First-principles data

Cs2C2O4 (P21/c) was studied in r2SCAN, where its total (electronic + ionic) dielectric constant equals 6. rhombohedral Cr2 H6 In3 O14 Rb1 (No. 166) was studied in r2SCAN, where its total (electronic + ionic) dielectric constant equals 7. Within r²SCAN+U and HSE06, cubic rubidium vanadium fluoride (RbVF3) (No. 221) is found to have a total (electronic + ionic) dielectric constant of 6. Within r2SCAN, monoclinic barium sulphite (BaSO3) (No. 6) is found to have a total (electronic + ionic) dielectric constant of 8. CuV2F12 (P-1) was studied in r²SCAN+rVV10 and HSE06, where its total (electronic + ionic) dielectric constant equals 6. cotunnite-type CaH2 (Pnma) was studied in r2SCAN, where its total (electronic + ionic) dielectric constant equals 11. Within r²SCAN and r²SCAN+rVV10, orthorhombic Ge1 Se2 Sr1 (No. 26) is found to have a total (electronic + ionic) dielectric constant of 22. Within r²SCAN+U+rVV10 and HSE06, monoclinic MnBr2·2H2O (No. 12) (remark: has imaginary modes) is found to have a total (electronic + ionic) dielectric constant of 8. monoclinic lithium caesium sulphate was studied in r2SCAN, where its total (electronic + ionic) dielectric constant equals 7. Within r²SCAN and r²SCAN+rVV10, antifluorite dipotassium selenide is found to have a total (electronic + ionic) dielectric constant of 5. Within r²SCAN and r²SCAN+rVV10, orthorhombic diyttrium tritelluride (Y2Te3) (No. 70) is found to have a total (electronic + ionic) dielectric constant of 16. monoclinic barium tellurate (BaTeO4) (No. 14) was studied in r2SCAN, where its total (electronic + ionic) dielectric constant equals 10. Within r²SCAN+U+rVV10 and HSE06, VWSe2S2 (P-6m2) is found to have a total (electronic + ionic) dielectric constant of 13. Within r²SCAN and r²SCAN+rVV10, LaAlTe2 (Pm) is found to have a total (electronic + ionic) dielectric constant of 23. orthorhombic calcium silicosulfate (Ca5Si2O8(SO4)) (No. 62) was studied in r2SCAN, where its total (electronic + ionic) dielectric constant equals 9. ZrF4 (P21/c) was studied in r2SCAN, where its total (electronic + ionic) dielectric constant equals 10. Sr2Al2GeO7 (P21) was studied in r2SCAN, where its total (electronic + ionic) dielectric constant equals 8. Within r²SCAN and PBEsol+U, trigonal strontium iridium oxide (SrIr2O6) (No. 162) is found to have a total (electronic + ionic) dielectric constant of 23. Within r²SCAN and r²SCAN+rVV10, chalcopyrite MgSnSb2 is found to have a total (electronic + ionic) dielectric constant of 14. Within r²SCAN and r²SCAN+rVV10, orthorhombic Al1 Ba2 Sb1 Se5 (No. 36) is found to have a total (electronic + ionic) dielectric constant of 77. Within r2SCAN, monoclinic lanthanum yttrium sulfide (LaY3S6) (No. 11) is found to have a total (electronic + ionic) dielectric constant of 16. tetragonal Ba2 O1 Te1 (No. 129) was studied in r²SCAN and r²SCAN+rVV10, where its total (electronic + ionic) dielectric constant equals 15. Within PBEsol+U, trigonal Ir1 La1 O6 Sb1 (No. 149) is found to have a total (electronic + ionic) dielectric constant of 16. orthorhombic In4 S3 Se1 (No. 31) was studied in r²SCAN and r²SCAN+rVV10, where its total (electronic + ionic) dielectric constant equals 12.